DFT results

| compound | case | functional | remark | result |
|---|---|---|---|---|
| Si(111), with one Cl on each top Si atom | recoil ejection of SiCl from the surface, kick 50° from the outward normal at a random open azimuth to the group SiCl as a whole, which has 3 Si-Si bonds to the surface and whose Si lies 2.06 Å below the highest atom, 1.15 nm² cell at 0 K | RPBE on r2SCAN geometries | the same calculation in r2SCAN missed its lab check on differences between elements' cohesive energies | neutral SiCl removal energy at frozen geometry 5.08 eV |
| α-quartz SiO2(0001) with 9.7 F per nm² | recoil ejection of F from the surface, kick along the outward normal to the F atom, which has 1 F-Si bond to the surface and is outermost, 1.44 nm² cell at 0 K | r2SCAN+rVV10 on r2SCAN geometries | not checked against measurements | ΔE for removal of neutral F to infinity (all atoms frozen) 7.05 eV |
| monoclinic-phase HfO₂(1̄11) without adsorbates | recoil ejection of Hf from the surface, kick along the outward normal to the Hf atom, which has 6 Hf-O bonds to the surface and lies 0.91 Å below the highest atom, 1.31 nm² cell at 0 K | r2SCAN meta-GGA | not checked against measurements | ΔE for removal of neutral Hf to infinity (all atoms frozen) 24.62 eV |